Computed values

According to DFT-r2SCAN, a Ga atom (bonded to 5 O at 1.86 to 2.01 Å) in amorphous InGaZnO4 of low density (4.75 g/cm³) (defect-free, quenched sample 4) (remark: such values missed their lab check; a learned potential made the glass; the sign means little, as η is near 1) has a quadrupole coupling C_Q of ⁷¹Ga of -8.2 MHz and a field-gradient asymmetry η of 0.90.
At the scalar-relativistic r2SCAN level, a neutral P atom interacting with a neutral Sc atom in vacuum (lowest electronic state identified) shows a highest occupied orbital energy (1 Å apart) of -3.15 eV, a highest occupied orbital energy (1.1 Å apart) of -3.00 eV, a highest occupied orbital energy (1.2 Å apart) of -2.60 eV, a highest occupied orbital energy (1.3 Å apart) of -3.08 eV, a highest occupied orbital energy (1.4 Å apart) of -3.54 eV and a highest occupied orbital energy (1.5 Å apart) of -3.67 eV.
At the r2SCAN+rVV10 on rescaled rev-vdW-DF2 geometries level, Mg in place of one Ta atom 0.8 Å below the Si-terminated TaSi2(10-12) surface (remark: the same calculation in rev-vdW-DF2 missed its lab check on pure metals) shows a substitution energy (Mg taken from solid Mg, Ta returned to solid Ta) of 1.04 eV and a segregation energy (from the like site 4.2 Å deep, negative if this site is favored) of -2.01 eV.
At the HSE06 ΔSCF on r2SCAN geometries level, an In atom (with a share of the trapped electrons; neighbours O at 2.02, 2.11, 2.12 and 2.19 Å; nearest metal Zn at 2.96 Å; 2.21 Å from the defect) at an O vacancy holding one H (charge -1; as H on metal; the missing O was bonded to 3 In and 1 Ga; nearest metals Ga at 1.6 Å, In at 2.2 Å, In at 2.4 Å, In at 2.5 Å and Ga at 3.4 Å) in amorphous In-Ga-Zn oxide (In:Ga:Zn = 2:1:2) (remark: not checked against measurements; a learned potential made the glass; the structure isn't a minimum in HSE06; it may ionize in a larger cell; metals trap two of the electrons, and in HSE06 such forms are almost never as stable as charge +1; without the cell's charged background, about 0.2 eV higher per unit of positive charge) shows a core-level In 3d binding-energy shift (relative to its element's mean in the defect-free film) of -0.23 eV.
According to r2SCAN-D4//PBE0-D3(BJ), the gas-phase reaction Rh(hfac)3 → Rh(hfac)2 + hfac (hfac: hexafluoroacetylacetonato) (remark: not checked against measurements) has a bond dissociation enthalpy at 298 K of 333.5 kJ/mol.
At the r2SCAN ΔSCF on r2SCAN+rVV10 geometries level, a W atom (in Cl3W; bonded to 3 Cl, and to 3 Ru of the surface) of reacted WCl5 (split into Cl3W (on Ru) and 2 × Cl (on Ru)) on adsorbate-free Ru(0001) (adsorbed at an areal density of 0.99/nm²) (remark: not checked against measurements; other products may be lower; less sure for a transition metal in a compound) shows a core-level W 4f7/2 binding-energy shift (relative to W bonded to 6 F in gaseous WF6, after adding the adsorbate-free surface's work function) of -8.76 eV, an initial-state part of the W 4f7/2 shift (relative to W bonded to 6 F in gaseous WF6, after adding the adsorbate-free surface's work function) of -4.31 eV and a final-state (screening) part of the W 4f7/2 shift (relative to W bonded to 6 F in gaseous WF6, after adding the adsorbate-free surface's work function) of -4.45 eV.
At the DFT-PBEsol level, 6-atom Ru nanocluster on adsorbate-free beta-Mo2N(001) (energetically preferred flat adsorption geometry) (remark: the flat form isn't level) shows a shortest Ru-Ru distance within the cluster of 2.44 Å, a shortest distance to a surface N atom of 1.92 Å, a net Bader charge on the cluster of -1.88 e, a net Hirshfeld spin moment on the cluster of 0.0 μB and an adhesion energy against the free cluster frozen in this shape (positive if bound) of 22.38 eV.
According to harmonic transition-state theory on r2SCAN+rVV10//rev-vdW-DF2, the formation of CH3* and C* from CH3C* on the Ni-terminated (100) facet of δ-phase Ni2Si (axis convention b < a < c) (remark: the same calculation in rev-vdW-DF2 missed its lab check on barriers) has a log10 of the forward rate constant in s⁻¹ (200 °C) of -0.6, a log10 of the forward rate constant in s⁻¹ (300 °C) of 2.0, a log10 of the forward rate constant in s⁻¹ (400 °C) of 3.7 and a log10 of the backward rate constant in s⁻¹ (300 °C, per site at unit coverages) of 7.5.
According to PBEsol on r2SCAN+rVV10 geometries, Sr_Hf–V_O complex at the 180° (010) domain wall in orthorhombic Pca2_1 Hf0.5Zr0.5O2 (charge state 0, 3-fold O site, defect positions (0, 0, 0) and (0.25, -0.25, 0.25) in the cell of the nonpolar parent phase, alternating cation layers along c, tetragonal pattern and polar-layer registry preserved, 1 defect/53 Å² of wall) (remark: not checked against measurements; the defect partly reverses its neighbours; the defect changes its form as the wall passes; a layer can be half reversed, so the wall's places are only nominal; the wall slides freely from some places; a lower form on the path isn't counted) has a binding energy to the wall (positive if they attract) of 0.424 eV.
According to HSE06//r2SCAN+rVV10, the surface formed by adsorbing 1.1 HF per nm² on hydroxylated MgO(111) with 13.1 bridging OH groups per nm² (0.92 nm² surface cell) (remark: a rebuilt layer, which a real surface needn't reach) has a shift of the vacuum level from the unmodified surface (against the potential deep in the slab) of 0.48 eV.
According to r2SCAN with HSE06 band edges, the point defect N_O in cubic strontium titanate (space group Pm-3m) (remark: such peaks were too low in GaN; this method missed its lab check on levels) has an emission peak if radiative (electron capture at charge 0) of 0.85 eV.
According to HISS, oxygen vacancy in amorphous In–Ga–Zn–O (In:Ga:Zn = 1:1:4) (156-atom model no. 1) (remark: a learned potential made the glass; not checked against measurements) has a long-range migration barrier from the deepest site (charge +2) of 1.86 eV.
According to PBE0-D3(BJ), the gas-phase reaction Ru(CO)4(N2) → Ru(CO)4 + N2 (remark: this method missed its lab check) has a bond dissociation enthalpy at 298 K of 40.0 kJ/mol and a reaction entropy at 298 K and 1 bar of 148 J/(mol K).
According to DFT-HSE06, H_O in a-GaZnO (Ga:Zn = 1:2) (averaged over sites, E_F = CBM, ½O2 and ½H2 references) (remark: a learned potential made the glass; not checked against measurements) has a formation energy (charge +1) of 3.54 eV.
According to HSE06 ΔSCF on r2SCAN+rVV10 geometries, a bare anatase-phase TiO2 (001) substrate (remark: the real surface's full reconstruction is left out) has a core-level O 1s binding energy (interior line, about 4 Å deep, from the vacuum level, calibrated to one measured line) of 535.13 eV.
According to DFT (LDA), wurtzite GaN alloyed with Zn and Ta at 33.3% and 16.7% of the cation sites, respectively (zero external stress, random alloy modelled by one Ga24Zn16Ta8N48 SQS) (remark: not checked against measurements) has a longitudinal sound speed along c at open circuit of 6.16 km/s.